formula; symmetry; case; method; result
cubic copper; Fm-3m; substitutional Ta-Cl pair (both on Cu sites), 108-site supercell, pair separation 2.48 Å, lattice-site separation 2.53 Å, 4 common host neighbors; r²SCAN; "relaxation volume change ΔV_rel on pairing -0.3 Å3; largest shift in position of any host atom 0.19 angstrom; Bader charge on Ta 1.21 e; minimum Ta-Cu distance 2.58 angstrom; off-center displacement of Ta 0.05 angstrom; Bader charge on Cl -0.65 e"
cubic aluminium; Fm-3m; Ru_Al-H_i pair, 108-site supercell, pair separation 3.34 Å, 3 common host neighbors, H coordinated by 6 Al; r²SCAN; "relaxation volume change ΔV_rel on pairing -1.5 Å3; largest shift in position of any host atom 0.08 angstrom; Bader charge on Ru -3.19 e; minimum Ru-Al distance 2.74 angstrom; off-center displacement of Ru 0.01 angstrom; Bader charge on H -1.46 e"
cubic iridium; Fm-3m; pair of carbon and hydrogen interstitials, supercell of 108 sites, d(C–H) = 2.88 Å, 2 host neighbors in common, CN(C–Ir) = 6, CN(H–Ir) = 6; r²SCAN; "relaxation volume change ΔV_rel on pairing 0.0 Å3; largest shift in position of any host atom 0.11 angstrom; Bader charge on C -0.61 e; minimum C-Ir distance 2.03 angstrom; Bader charge on H 0.00 e; minimum H-Ir distance 1.89 angstrom"
CuAl2; I4/mcm; Mo-O pair (Mo on Al's site and interstitial O), θ phase structure, 96-site supercell, 3.88 Å apart, sharing no host neighbours, O beside 4 Al; r²SCAN; "relaxation volume change ΔV_rel on pairing -0.3 Å3; largest shift in position of any host atom 0.27 angstrom; Bader charge on Mo -0.65 e; minimum Mo-Al distance 2.52 angstrom; off-center displacement of Mo 0.44 angstrom; Bader charge on O -1.84 e"
hexagonal elemental ruthenium; P6_3/mmc; pair of substitutional aluminum atoms on the Ru sublattice, 96-site supercell, pair separation 2.79 Å, lattice-site separation 2.71 Å, 4 common host neighbors; r²SCAN; "relaxation volume change ΔV_rel on pairing 0.1 Å3; largest shift in position of any host atom 0.04 angstrom; Bader charge on Al 1.95 e; minimum Al-Ru distance 2.65 angstrom; off-center displacement of Al 0.04 angstrom"